DFT results

With DFT (r2SCAN), we obtain for (111) cleavage through a layer of substitutional Os on Al sites in Al in Fm-3m (Os coverage 3.63 atoms nm⁻² or 1 per 4 primitive 1×1 cells, no net cell charge, cleavage through a 2.30 Å interlayer gap) a normal traction Tn at rigid opening δ = 0.25 Å of 13.9 GPa, a normal traction Tn at rigid opening δ = 0.45 Å of 17.4 GPa, a normal traction Tn at rigid opening δ = 0.51 Å of 17.6 GPa, a normal traction Tn at rigid opening δ = 0.65 Å of 16.8 GPa, a normal traction Tn at rigid opening δ = 0.9 Å of 13.4 GPa and a normal traction Tn at rigid opening δ = 1.4 Å of 7.31 GPa.
Calculations on cleavage along the (111) plane of CaF2 in Fm-3m (CaF2 prototype, two F-terminated surfaces, initial interplanar distance 1.57 Å at the cleavage plane) with DFT (r2SCAN) yield a normal traction Tn at rigid opening δ = 0.15 Å of 6.57 GPa, a normal traction Tn at rigid opening δ = 0.3 Å of 8.82 GPa, a normal traction Tn at rigid opening δ = 0.36 Å of 8.92 GPa, a normal traction Tn at rigid opening δ = 0.45 Å of 8.76 GPa, a normal traction Tn at rigid opening δ = 0.6 Å of 7.97 GPa and a normal traction Tn at rigid opening δ = 0.8 Å of 6.40 GPa.
With DFT (r2SCAN), we obtain for (0001) cleavage through a layer of substitutional Be on Ru sites in Ru in P63/mmc (Be coverage 3.95 atoms nm⁻² or 1 per 4 primitive 1×1 cells, no net cell charge, cleavage through a 2.13 Å interlayer gap) a normal traction Tn at rigid opening δ = 0.25 Å of 30.0 GPa, a normal traction Tn at rigid opening δ = 0.45 Å of 35.9 GPa, a normal traction Tn at rigid opening δ = 0.52 Å of 36.2 GPa, a normal traction Tn at rigid opening δ = 0.65 Å of 35.4 GPa, a normal traction Tn at rigid opening δ = 0.9 Å of 31.0 GPa and a normal traction Tn at rigid opening δ = 1.4 Å of 19.3 GPa.
Calculations on (111) cleavage through a layer of substitutional Mg on Si sites in Si in Fd-3m (Mg coverage 1.95 atoms nm⁻² or 1 per 4 primitive 1×1 cells, no net cell charge, cleavage through a 2.36 Å interlayer gap) with DFT (r2SCAN) yield a normal traction Tn at rigid opening δ = 0.25 Å of 14.8 GPa, a normal traction Tn at rigid opening δ = 0.45 Å of 18.7 GPa, a normal traction Tn at rigid opening δ = 0.59 Å of 19.2 GPa, a normal traction Tn at rigid opening δ = 0.65 Å of 19.2 GPa, a normal traction Tn at rigid opening δ = 0.9 Å of 17.6 GPa and a normal traction Tn at rigid opening δ = 1.4 Å of 11.4 GPa.